Computed values

Si(100)-(2×1), with one H on each dimer atom, etch step (*Si)SiCl3 + HCl(g) → *SiH + SiCl4(g) (HCl breaking the last Si-Si back bond; once the site has reacted with 2 HCl), 1.18 nm² cell / ωB97M-V//r2SCAN+rVV10 (remark: not checked against measurements; other bonds change too) / reaction energy (from the separated reactants to the separated products): -0.85 eV / reaction energy (from the separated reactants to the adsorbed products, before desorption): 0.48 eV
amorphous Al2O3 with 7.2 OH/nm², reaction MoF6 → MoF5* + F* at a full inhibitor layer of butylphosphonic acid (bound by BuPO3H2 + OH* → PC4H10O3* + H2O; 5.4 per nm²), less one molecule per cell,, 1.11 nm² surface unit cell / r2SCAN+rVV10 (remark: not checked against measurements; one patch of a glass that a learned potential made; the reference layer relaxed to a lower form; the slab has a lower form) / reaction energy (from the separated reactants to the adsorbed products): -1.37 eV
surface reaction CH2NC(CH3)NC_ads → CHNC(CH3)NC_ads + H_ads on single-crystal Rh(111) / rev-vdW-DF2 (remark: not checked against measurements) / reaction energy (each species adsorbed separately): -0.30 eV
bare Mo(110) surface, reaction Si(nBu)(OH)3 → Si(nBu)(OH)2* + OH* (Si(nBu)(OH)3 = butyltrihydroxysilane), 1.12 nm² surface unit cell / rev-vdW-DF2//r2SCAN+rVV10 (remark: not checked against measurements) / reaction energy (from the separated reactants to the adsorbed products, with the surface annealed): -2.28 eV
otherwise clean 1 ML Ge/Si(001)-(2×1), reaction SiCl3* → SiCl2* + Cl* (decomposition of an adsorbed fragment; the group's Cl moves to a surface Ge atom that is two bonds from its site, and its Si atom bonds to a surface Ge atom that is two bonds from its site) at the two atoms of one dimer (Ge-SiCl3 and Ge-Cl), surface cell area 2.36 nm² / rev-vdW-DF2//r2SCAN+rVV10 (remark: not checked against measurements; a state with two lone dangling bonds may have a lower, spin-polarized form) / reaction energy: 0.53 eV
elementary step CH2CH2CCCHCHC* + O* → CHCH2CCCHCHC* + OH* on Ir(211) / rev-vdW-DF2 (remark: not checked against measurements) / reaction energy (each species adsorbed separately): 0.01 eV
CO(a) → C(a) + O(a) step on an Al3Ta(110) slab with Al termination / r2SCAN+rVV10//rev-vdW-DF2 (remark: not checked against measurements) / reaction energy (each species adsorbed separately): -0.87 eV
reaction H2* + Cl* → HCl* + H* on Si-terminated hexagonal MoSi2(10-11) / r2SCAN+rVV10//rev-vdW-DF2 (remark: not checked against measurements) / reaction energy (each species adsorbed separately): 0.69 eV